Calculated properties

Li3N (space group P6/mmm), -0.5% biaxial strain in the (0001) plane | PBEsol (remark: doubtful) | effective mass of electrons: 0.31 m_e
MgZn₅O₆ (space group Cm, No. 8), +2.4% isotropic strain within the (001) plane | PBE | effective mass of electrons: 0.18 m_e
Lu2ScAlO6 (space group I4/m) | r²SCAN | effective mass of electrons: 0.89 m_e
B4N3P (space group Imm2) | PBE+D3(BJ) | effective mass of electrons: 0.34 m_e
CsMgF₃ (space group Pm3̄m, No. 221), [111] axis strained uniaxially by -3% | PBE+D3(BJ) | effective mass of electrons: 0.44 m_e
LuScSi₂O₇ (space group C2, No. 5), +1.2% isotropic strain within the (100) plane | optB88-vdW | effective mass of electrons: 2.27 m_e
InB₃N₄ (space group P4̄3m, No. 215) | PBE | effective mass of electrons: 0.89 m_e
Ge₂Si₃ (space group Cm, No. 8), P = 3 GPa | PBE | effective mass of electrons: 0.24 m_e
GeTi₃O₈ (space group Cmmm, No. 65) | rev-vdW-DF2 | effective mass of electrons: 0.83 m_e
SrH2GeO4 (space group I-42d) | r²SCAN | effective mass of electrons: 0.43 m_e
Ba₃TiO₅ (space group I4/mcm, No. 140), (110)-plane biaxial strain: +1%, cell clamped out of plane | PBE | effective mass of electrons: 1.47 m_e
emplectite CuBiS₂, +1.2% isotropic strain within the (001) plane | PBEsol+U | effective mass of electrons: 0.40 m_e
BaSrHf₂O₆ (space group R3m, No. 160), fixed BaSrTi₂O₆ cell | rSCAN | effective mass of electrons: 0.44 m_e
CdMg₂ZnS₃Se (space group Cm, No. 8), -2.4% isotropic strain within the (001) plane | GLLB-SC | effective mass of electrons: 0.24 m_e
SnAl₂HfO₆ (space group P4/mmm, No. 123) | r²SCAN | effective mass of electrons: 0.54 m_e
Ba₃ZrTi₂O₉ (space group Cmm2, No. 35), (100)-plane biaxial strain: +1.6%, cell clamped out of plane | r²SCAN | effective mass of electrons: 0.72 m_e